Crystal & Symmetry & Case & Theory & Result \\
\hline
NaCl-type MgSe & - & point defect v_Mg⁰, Mg-rich & r²SCAN & unrelaxed formation energy 5.21 eV; change of net moment 0.0 μB \\
CuAu-ordered Ga0.5Al0.5As & P-4m2, tetragonal & point defect v_Al⁰, Al-rich & r²SCAN & unrelaxed formation energy 4.49 eV \\
monoclinic GdNbO4 & - & point defect v_Gd⁰, Gd-rich & r²SCAN & unrelaxed formation energy 16.76 eV; change of net moment 6 μB \\
monoclinic perovskite BiScO3 & - & point defect v_Bi⁰, Bi-rich & r²SCAN & unrelaxed formation energy 7.95 eV; change of net moment 1 μB \\
Cu3V4S8 & Cm & neutral S vacancy, site 2a at 0.09 0 0.79, S-rich & r²SCAN & unrelaxed formation energy 2.94 eV; change of net moment 2 μB \\
YRhB4 & Pbam, orthorhombic & point defect v_Rh⁰, Rh-rich & r²SCAN & unrelaxed formation energy 2.62 eV; change of net moment 0.0 μB \\
Hf5TaC6 & C2/m & neutral Hf vacancy, site 2a at 0 0 0, Hf-rich & r²SCAN & unrelaxed formation energy 9.06 eV; change of net moment 0.0 μB \\
Na2Th(PO4)2 & C2/c & neutral O vacancy, site 8f at 0.21 0.37 0.25, O-rich & r²SCAN & unrelaxed formation energy 5.20 eV; change of net moment 0.0 μB \\
YSi3 & I4/mmm, tetragonal & point defect v_Y⁰, site 4d at 0 0.5 0.25, Y-rich & r²SCAN & unrelaxed formation energy 2.98 eV \\
orthorhombic antiperovskite Ba3GeO & - & point defect v_Ge⁰, Ge-rich & r²SCAN+rVV10 & unrelaxed formation energy 3.07 eV; change of net moment 0.0 μB \\
hexagonal GdInO3 & - & point defect v_In⁰, In-rich & r²SCAN & unrelaxed formation energy 9.54 eV; change of net moment -1 μB \\
YFe2B2 & I4/mmm, tetragonal & point defect v_B⁰, B-rich & r²SCAN & unrelaxed formation energy 1.95 eV; change of net moment 2.3 μB \\